Calculated properties

Crystal & Space group & Case & Theory & Remark & Result \\
\hline
In2Al2P3As & P3m1 & - & PBEsol & - & frequency of the lowest Γ-point optical mode (negative values denote imaginary frequencies) 43.71 1/cm; average lattice thermal conductivity at 300 K 27.98 W m⁻¹ K⁻¹; phonon thermal conductivity perpendicular to the c-axis at 300 K 32.42 W m⁻¹ K⁻¹; lattice thermal conductivity κL along c at 300 K 19.09 W m⁻¹ K⁻¹; directionally averaged lattice thermal conductivity at 300 K without isotope scattering 28.04 W m⁻¹ K⁻¹ \\
LiGa₂Sn & Fm-3m & - & LDA & doubtful & density of states within about 0.2 eV of the Fermi energy 0.499 states/eV per atom; mean magnitude of the group velocity on the Fermi surface 8.376 10⁵ m/s \\
fluorite-type cobalt disilicide & - & pressurized to 5 GPa & vdW-DF-cx & - & frequency of the lowest Γ-point optical mode (negative values denote imaginary frequencies) 361.6 1/cm \\
YB6 & Pm-3m & at 7.5 GPa & AM05 & - & calculated E_gap 0.00 eV \\